DFT results

At the PBEsol ΔSCF on HSE06 geometries level, an O atom (bonded to 2 Si at 1.60 to 1.63 Å with an angle of 158°; 4.6 Å from the defect's centre; 1.3 Å into the amorphous SiO2 from the interface) at an O vacancy with added F (charge +1; 5.7 Å into the amorphous SiO2 from the interface) in a stack of a-SiO2/a-InGaZnO4 stack (remark: atoms' shifts narrowly missed their lab check; one small model of the interface) shows a change in the same atom's O 1s binding energy on introducing the defect of 2.23 eV, an initial-state term of ΔE_B(O 1s) relative to the same atom in the defect-free model of 1.50 eV and a final-state (screening) contribution to the O 1s binding energy shift relative to the same atom in the defect-free structure of 0.73 eV.
According to r²SCAN ΔSCF on HSE06 geometries, an O atom (bonded to 1 Si at 1.60 Å and 1 Ga at 1.82 Å with an angle of 126°; 2.5 Å from the defect's centre; 0.9 Å into the amorphous SiO2 from the interface at the Ga face (0001) of GaN) at a Ga dangling bond (backed by three N) with added OH (charge 0; 0.4 Å into the amorphous SiO2 from the interface at the Ga face (0001) of GaN) in a stack of SiO2/GaN (polar faces) (remark: atoms' shifts narrowly missed their lab check; one small model of the interface) has a change in the same atom's O 1s binding energy on introducing the defect of -0.53 eV.
At the r²SCAN ΔSCF on HSE06 geometries level, an O atom (bonded to 1 Al at 1.84 Å, 1 In at 2.11 Å and 1 Hf at 2.14 Å; bonded to the added Al; 1.4 Å into the amorphous In2O3 from the interface) at Al on In's site with added H (charge +1; 3.5 Å into the amorphous In2O3 from the interface) in a stack of a-HfO2/a-In2O3 stack (remark: atoms' shifts narrowly missed their lab check; one small model of the interface; includes a wider rearrangement of the stack) shows an O 1s binding energy shift relative to the average inside the defect-free amorphous In2O3 of 0.48 eV.
At the PBEsol ΔSCF on r²SCAN+rVV10 geometries level, a surface O atom (bonded to 4 La; 0.9 Å below the adsorbate-free surface's top heavy atom) beside reacted SiMe3Cl (split into C3H9Si (on O) and Cl (on La)) on pristine (0001) facet of hexagonal-phase La2O3 (coverage 0.83 per nm²) (remark: its lab check passed, but had no case like this; the substrate's O line converged slowly; other products may be lower; a little less sure, as it converged slowly) shows an O 1s core-level shift with respect to the substrate line of -0.10 eV.
According to PBEsol ΔSCF on HSE06 geometries, an O atom (bonded to 3 Al at 1.81 to 1.87 Å; 2.6 Å from the defect's centre; 1.5 Å into the amorphous Al2O3 from the interface) at an O vacancy with added F (charge +1; 1.0 Å into the amorphous InGaZn4O7 from the interface) in a stack of a-Al2O3/a-InGaZn4O7 stack (remark: atoms' shifts narrowly missed their lab check; one small model of the interface; includes a wider rearrangement of the stack) has an O 1s binding energy shift relative to the average inside the defect-free amorphous Al2O3 of 0.77 eV, an initial-state O 1s CLS vs. the mean line of the defect-free a-Al2O3 interior of 0.87 eV and a screening contribution to the O 1s binding-energy shift with respect to the average inside the a-Al2O3 without the defect of -0.10 eV.
According to LAK ΔSCF on r²SCAN geometries, an O atom (neighbours Ga at 1.80 Å (which has 4 O), Ga at 1.89 Å (4 O), Zn at 2.14 Å (5 O)) in amorphous multicomponent oxide with In, Ga and Zn cations in a mole ratio of 2:3:1 (defect-free, quenched sample 7) (remark: not checked against measurements; a learned potential made the glass) has an O 1s XPS binding energy shift vs. the mean over O atoms in the defect-free film of -0.44 eV.
According to HSE06 ΔSCF, an O atom (bonded to 2 Zr at 1.94 to 1.96 Å with an angle of 164°; 2.5 Å from the defect's centre; 3.3 Å into the amorphous ZrO2 from the interface) at an O vacancy (charge +1; spin moment 1 μB; 5.7 Å into the amorphous ZrO2 from the interface) in a stack of amorphous ZrO2 on amorphous Al2O3 (remark: atoms' shifts narrowly missed their lab check; one small model of the interface; the mean of any spin-split line) has a change in the same atom's O 1s binding energy on introducing the defect of 0.31 eV.
According to r²SCAN ΔSCF, an O atom (neighbours Ga at 1.86 Å (which has 4 O), Ga at 1.87 Å (5 O), Ga at 1.91 Å (4 O); 3.06 Å from the defect) at an O vacancy (charge +2; the missing O was bonded to 2 Ga; nearest metals Ga at 1.9 Å, Ga at 2.7 Å, Ga at 2.8 Å, In at 2.8 Å and Ga at 3.1 Å) in amorphous In-Ga oxide (In:Ga = 1:2) (remark: not checked against measurements; a learned potential made the glass; without the cell's charged background, about 0.2 eV higher per unit of positive charge) has an O 1s XPS binding energy shift vs. the mean over O atoms in the defect-free film of 0.53 eV.
At the r²SCAN ΔSCF on r²SCAN+rVV10 geometries level, an O atom (bonded to 2 Si of the surface; O-surface Si 1.62 to 1.64 Å) of reacted O3 (split into 2 × O (on Si) and O (on Ge and Si)) on chlorine-passivated Si0.5Ge0.5(100)-2×1 surface (one Cl on each dimer atom) (coverage 0.82 per nm²) (remark: not checked against measurements; one random arrangement of the alloy; other products may be lower) shows an O 1s binding energy shift relative to O bonded to O in gas-phase O3 of -4.51 eV, an initial-state part of the O 1s XPS chemical shift relative to oxygen bonded to one neighboring oxygen in O3 vapor of -1.53 eV and an O 1s binding-energy shift due to final-state effects (relative to O bonded to O in O3 gas) of -2.98 eV.
At the r²SCAN ΔSCF level, an O atom (neighbours Ga at 1.85 Å (which has 4 O), Ga at 1.94 Å (5 O), Ga at 2.05 Å (5 O); 2.5 Å from the defect) at an O vacancy (charge +2; the missing O was bonded to 3 Ga; nearest metals Ga at 2.2 Å, Ga at 2.5 Å, Ga at 2.5 Å, Ga at 3.0 Å and Ga at 3.6 Å) in amorphous Ga2O3 (remark: not checked against measurements; a learned potential made the glass; without the cell's charged background, about 0.2 eV higher per unit of positive charge) shows an O 1s XPS binding energy shift vs. the mean over O atoms in the defect-free film of -0.65 eV.
According to r²SCAN ΔSCF on HSE06 geometries, an O atom (bonded to 2 Si at 1.63 to 1.64 Å with an angle of 166°; 2.8 Å from the defect's centre; 2.8 Å into the amorphous SiO2 from the Si/SiO2 interface at the channel's upper face) at interstitial H (charge 0; spin moment 1 μB; 1.3 Å into the amorphous SiO2 from the Si/SiO2 interface at the channel's upper face) in a stack of ZrO2/SiO2 on a (001)-oriented silicon substrate (remark: atoms' shifts narrowly missed their lab check; one small model of the interface; the mean of any spin-split line) has an O 1s CLS vs. the average BE in the interior of the defect-free a-SiO2 layer atop the channel of -0.03 eV.
At the r²SCAN ΔSCF on HSE06 geometries level, an O atom (bonded to 3 Hf at 2.02 to 2.08 Å; 2.7 Å from the defect's centre; 3.5 Å into the amorphous HfO2 from the interface) at an O vacancy (charge +2; 5.3 Å into the amorphous HfO2 from the interface) in a stack of HfO2 film on the Si(001) substrate (remark: atoms' shifts narrowly missed their lab check; one small model of the interface; includes a wider rearrangement of the stack; atoms move off their sites; the defect has rebonded away from its first site; not converged with the cell's size) shows a change in the same atom's O 1s binding energy on introducing the defect of 0.80 eV.